Computed values

1. SnInLaY (space group F-43m): BEEF-vdW volume 29.3 Å³ per atom